DFT results

Crystal  Symmetry  Method  Mean interband ε2 from 800 to 2500 nm
Sr2AgAu6Zn  C2/m  r²SCAN  29
TiVMoZn  P4mm  r²SCAN  40